[DFT (PBE)] MoB4 (space group Immm), (110) surface, 10.2 Å film: surface formation energy = 1.98 J/m^2
[DFT (PBEsol)] TaNbP₂(010) slab (space group Pc, No. 7), 4.7 Å thick layer: vacuum work function = 4.74 eV
[PBEsol+U] karelianite (vanadium(III) oxide), (0001)-oriented surface, 4.7 Å thick layer: vacuum work function = 2.91 eV; vs experiment: V2O3 (R-3c): work function = 4.9 eV (average for clean surface)
[PBE0] Cd₂HgZn₂S₅ (space group R3m, No. 160), Oᵢ× defect, 30-atom supercell: calculated max. energy gap near EF = 2.225 eV, calculated energy gap between occupied and unoccupied states = 2.225 eV
[DFT (PBE)] CdIn2O4 (space group I41/amd), F substituting for O, 1 in 16 (remark: doubtful: it includes the strain energy of another functional's geometry): substitution energy = -0.67 eV
[DFT (PBE)] PtCo₂Si₆(001) slab (space group Immm, No. 71), 5.8 Å thick layer: avg. NN distance rNN = 2.295 Å, film thickness measured between the outermost atomic centers = 3.897 Å, shortest interatomic distance d_min = 2.258 Å
[DFT (PBEsol)] InGa₂Al₃P₅N (space group Cm, No. 8): calculated band gap Eg = 0.00 eV
[PBE+D3(BJ)] B1 indium(III) arsenide(001) slab, 14.1 Å thick layer: vacuum work function = 4.52 eV; vs experiment: InAs (zincblende, F-43m): work function = 4.55 eV
[HSE06 hybrid DFT] Cd₂STe(112̄0) slab (space group P3m1, No. 156), 6.5 Å thick layer: calculated direct gap Eg,dir = 2.643 eV
[DFT (PBEsol)] In₂Al₅AsP₆ (space group Cm, No. 8): directional harmonic mean hole mass ⟨1/mh*⟩⁻¹ = 0.431 m_e
[DFT-LDA] TiBrCl (space group P4/nmm), (100) surface, 11.0 Å film (remark: doubtful: the gap is so narrow that the bands may be crossed or inverted): calculated band gap Eg = 0.14 eV
[PW91] Ga₃As₂Sb(100) slab (space group C2, No. 5), 18.5 Å thick layer: calculated direct gap Eg,dir = 0.686 eV